Computed values

crystal, method, binding energy [meV/Å²], spacing [Å], interface dipole [eV]
W0.5Mo0.5Te2/MoSeS bilayer, r²SCAN+rVV10, 17.69, 3.609, -0.155